Tl2Y2S3O (space group Pm) / PBE (remark: doubtful: it includes the strain energy of another functional's geometry) / heat of formation: -1.73 eV per atom
SbAlP$_{2}$ (space group R3m, no. 160) / LDA / lowest Γ-point phonon frequency excluding acoustic modes (imaginary reported as negative): 47.69 cm-1
Ba$_{2}$SnS$_{4}$ (space group Ama2, no. 40) / PBEsol / hole conductivity effective mass (directional harmonic mean): 0.722 m_0
ilmenite-type MgSnO$_{3}$ / PBE / hole conductivity effective mass (directional harmonic mean): 2.019 m_0
Zn2InAlO5 (space group P63/mmc), +1% biaxial strain in the (0001) plane / LDA / average volume per atom: 11.2 Å3/atom
ordered InSe$_{0.5}$S$_{0.5}$ (space group P-6m2, no. 187) / LDA (remark: doubtful: the gap is so narrow that the bands may be inverted) / electron effective mass: 0.06 m_0
ordered Ge$_{0.25}$Si$_{0.75}$O$_{2}$ (space group Cmmm, no. 65) / PBEsol / average volume per atom: 8.2 Å3/atom
TaCu (space group R-3m, no. 166) / r2SCAN / density of electronic states g(E) within roughly 0.2 eV on either side of the Fermi level: 0.709 states/eV per atom / mean Fermi velocity ⟨v$_{F}$⟩: 5.762 10⁵ m/s
PdNiGe$_{2}$ (space group P2$_{1}$/m, no. 11) / LDA / density of electronic states g(E) within roughly 0.2 eV on either side of the Fermi level: 0.352 states/eV per atom
ordered Sn$_{0.5}$Ge$_{0.5}$ (space group R3m, no. 160), +0.8% biaxial strain in the (0001) plane / PBEsol / average volume per atom: 29.0 Å3/atom
ordered Hf$_{0.25}$Zr$_{0.75}$O$_{2}$ (space group Pmm2, no. 25), +1.6% biaxial strain in the (100) plane / HSE06@PBE / calculated VBM–CBM gap: 6.14 eV
ordered CdSe$_{0.5}$Te$_{0.5}$ (space group R3m, no. 160), on the lattice of Hg2SeTe / PBEsol / nearest-neighbor distance averaged over all atoms: 2.698 Å / average nearest-neighbor distance at the 4-coordinate Cd site: 2.745 Å